Si: silicon with 1 As, 2 N and 1 H added, in charge state +1, structure 6ce1f7 by PBEsol -> total energy change from the initial state -0.50 eV
SiO2: α-quartz with 1 B added, and 1 O and 1 Si removed, in charge state −1, structure 7a5c55 by r²SCAN -> total energy change from the initial state -4.59 eV